Simulation summary

Calculations on Ni2RuIrAl4 (R-3m, no. 166) with r²SCAN yield a shortest Ni–Al bond length of 2.53 Å, a shortest Ru–Al bond length of 2.53 Å and a shortest Ir–Al bond length of 2.55 Å.

Calculations on Au2HfIn (P4/mmm) with r²SCAN yield a shortest Au–Hf bond length of 2.91 Å and a shortest Au–In bond length of 3.01 Å.